First-principles data

We ran r²SCAN+rVV10 on the reaction Ga-O-H* + Zr(NMe2)4 → Ga-O-Zr(NMe2)3* + HNMe2 (next cycle's ligand exchange; following O-H* + GaMe3 → O-GaMe2* + CH4 and then O-GaMe2* + H2O → O-GaMe(OH)* + CH4 and then O-GaMe(OH)* + H2O → O-Ga(OH)2* + CH4; the grafted Ga is bonded to one O and one OH of the surface) on (101) surface of α-cristobalite SiO2 with 4.9 Q³ silanols per nm² (1.63 nm² supercell) (remark: not checked against measurements; includes a rearrangement of the surface; the starting surface has a lower form) and found that its energy change on reactant adsorption (adsorbed minus separated) is -2.45 eV.